tetragonal ScAg4 (I4/m)
functional: r²SCAN
median phonon energy weighted by contribution to the resistivity at 77 K: 12 meV

cubic La4Pd12Cu (Im-3m)
functional: r²SCAN
median phonon energy weighted by contribution to the resistivity at 77 K: 7.9 meV

cubic BaAuGa (P2_13)
functional: r²SCAN
median phonon energy weighted by contribution to the resistivity at 77 K: 8.3 meV

orthorhombic HfTi2N3 (Immm)
functional: r²SCAN
median phonon energy weighted by contribution to the resistivity at 77 K: 18 meV

Mo3Pd2N (P4132)
functional: r²SCAN
median phonon energy weighted by contribution to the resistivity at 77 K: 19 meV

MoAs2 (C2/m)
functional: r²SCAN
median phonon energy weighted by contribution to the resistivity at 77 K: 17 meV

cubic ScRu3C (Pm-3m)
functional: r²SCAN
median phonon energy weighted by contribution to the resistivity at 77 K: 19 meV

tetragonal ScRhGa5 (P4/mmm)
functional: r²SCAN
median phonon energy weighted by contribution to the resistivity at 77 K: 13 meV